First-principles data

Compound & Symmetry & Case & Functional & Remark & DOS near E$_F$ (about ±0.4 eV) [states/eV per atom] \\
\hline
monoclinic W$_2$V$_2$S$_5$Te$_3$ & Cm & (100)-plane biaxial strain: -1.2% & PBE+D3(BJ) & doubtful & 0.502 \\